oxygen vacancy in amorphous indium–tungsten–zinc oxide (In:W:Zn atomic ratio 3:1:2), 5 sites averaged, 2 In and 2 Zn around the O site, EF at the conduction band minimum, chemical potential referenced to ½O2 by hybrid DFT (HSE06) (remark: a learned potential made the glass; not checked against measurements; single trapped electrons weren't searched, and may be lower in hybrids) -> ΔEf (charge +2) 3.80 eV
atomic N adsorbed on Ir(111) precovered with 7.8 CO per nm², 1.03 nm² cell by RPBE//rev-vdW-DF2 (remark: the same calculation in rev-vdW-DF2 missed its lab check on clean surfaces) -> E_form using NH3 gas and H2 gas as references 1.44 eV, ΔΔE_ads vs. clean surface (positive = weaker binding) 0.54 eV
Al(CH3) adsorbed on Al-terminated D023-ZrAl3(110) by rev-vdW-DF2 (remark: this method missed its lab check) -> formation energy relative to Al(s), CH4(g) and H2(g) 0.15 eV
interstitial Cl in amorphous In-Ga-Zn oxide (In:Ga:Zn = 5:1:6), at a site where it rests at charge -1 as a chloride ion, with Cl bonded to Zn at 2.45 Å, Zn at 2.53 Å, In at 2.63 Å, In at 2.75 Å, Fermi level at the conduction band minimum, against ½Cl2 by HSE06 (relaxed in HSE06) (remark: a learned potential made the glass; not checked against measurements; one site in one model) -> ΔEf (charge -1) -0.09 eV
Hf(HN(CH3)2)(N(CH3)2)(NH2)Cp adsorbed on Hf/N-terminated HfN(100) by r2SCAN+rVV10//rev-vdW-DF2 (remark: the same calculation in rev-vdW-DF2 missed its lab check; some starts fell apart, so it may be short-lived) -> formation energy relative to Hf(s), CH4(g), NH3(g) and H2(g) 4.64 eV
cyclo-CH2CH2CHCHCH_ads at the Si/Ti-terminated Ti5Si3(0001) surface by optB88-vdW//rev-vdW-DF2 (remark: the same calculation in rev-vdW-DF2 missed its lab check; the program warned about an electronic state) -> E_form using CH4 gas and H2 gas as references 3.41 eV
CCCHC(C)O on Al/Cu-terminated η2-CuAl(001) (axis setting b < c < a) by RPBE//rev-vdW-DF2 (remark: the same calculation in rev-vdW-DF2 missed its lab check; the surface itself rearranges) -> formation energy E_f with respect to gaseous CH4, H2O and H2 8.95 eV
single As vacancy near where Al2O3 meets the In-terminated (001) face of InAs, 2.0 Å into the InAs from interface 1, the upper cation-terminated (001) face of InAs against Al2O3, at a site bonded to 4 In, Fermi level at the VBM of InAs, against grey As by hybrid DFT (HSE06) (remark: one site in one model; a nearby site is lower; a lower state of another sort isn't counted; includes a wider rearrangement of the stack; the defect moves or rebonds away from this site; not converged with the cell's size; not checked against measurements) -> ΔEf, charge state +1 0.75 eV
TaI adsorbed on the Al-terminated Al3Ta(110) surface precovered with 17.2 Al atoms/nm², surface cell area 1.4 nm² by rev-vdW-DF2 (remark: this method missed its lab check on clean surfaces; the surface itself rearranges; an adsorbed state may be short-lived) -> formation energy relative to Ta(s), HI(g) and H2(g) -0.16 eV, ΔΔE_ads vs. clean surface (positive = weaker binding) 0.08 eV
atomic O adsorbed on Al/Rh-terminated RhAl(110) precovered with 5.9 O per nm², 1.01 nm² cell by optB88-vdW//rev-vdW-DF2 (remark: the same calculation in rev-vdW-DF2 missed its lab check on clean surfaces) -> E_form using H2O gas and H2 gas as references -0.67 eV, ΔΔE_ads vs. clean surface (positive = weaker binding) 0.06 eV
Al2O3/In0.5Ga0.5As(110) with As_Ga near the interface, 0.9 Å into the In0.5Ga0.5As from interface 2, the lower (110) face of In0.5Ga0.5As against Al2O3, at a site bonded to 3 As + 1 O, Fermi level at the VBM of In0.5Ga0.5As, against grey As and α-Ga by DFT (r2SCAN) (remark: one site in one model; includes a wider rearrangement of the stack; not converged with the cell's size; not checked against measurements) -> ΔEf, charge state -1 1.58 eV
vacancy on the Si sublattice near the nitrided SiO2/4H-SiC interface on the polar faces, 3.2 Å into the 4H-SiC from interface 1, the Si face, (0001), of 4H-SiC against nitrided SiO2, at a site bonded to 4 C, Fermi level at the VBM of 4H-SiC, against Si by HISS (remark: one site in one model; not checked against measurements) -> ΔEf, charge state -1 9.51 eV, ΔEf, charge state -2 12.09 eV, ΔEf, charge state -3 15.24 eV, ΔEf, charge state -4 18.95 eV
CNH2 adsorbed on Al/Ru-terminated RuAl(110) by r2SCAN+rVV10//rev-vdW-DF2 (remark: the same calculation in rev-vdW-DF2 missed its lab check; the slab's lower magnetic state isn't used) -> formation energy E_f with respect to gaseous CH4, NH3 and H2 0.63 eV
oxygen interstitial close to the amorphous Al2O3/amorphous InGa3Zn2O8 interface, 5.8 Å into the amorphous InGa3Zn2O8 from interface 1, bonded to 1 O at charge +2, bonded to 1 Ga + 2 In + 1 Zn at charge -2, Fermi level at the VBM of amorphous InGa3Zn2O8, against O2 molecules by hybrid DFT (HSE06) (remark: one site in one model; the defect moves or rebonds away from this site; its depth differs with its charge; not checked against measurements) -> ΔEf, charge state -1 3.14 eV, ΔEf, charge state -2 4.17 eV
Ga_Si near the Si3N4/GaN heterointerface on the polar faces, 4.0 Å into the amorphous Si3N4 from interface 1, the Ga face, (0001), of GaN against Si3N4, at a site bonded to 4 N, Fermi level at the VBM of GaN, against α-Ga and Si by hybrid DFT (HSE06) (remark: one site in one model; its rebonding leaves an atom further out short of a bond; a hybrid's energy for a metal is a doubtful reference; not checked against measurements) -> ΔEf, charge state +1 2.89 eV
SiH2CH3 adsorbed on Si-terminated Mo3Si(110) precovered with 3.7 PF3 per nm², 1.35 nm² cell by rev-vdW-DF2 (remark: this method missed its lab check on clean surfaces; the layer rearranges into a higher form than its reference, and a lower one may exist) -> formation energy E_f with respect to gaseous CH4, SiH4 and H2 -0.64 eV, ΔΔE_ads vs. clean surface (positive = weaker binding) 0.44 eV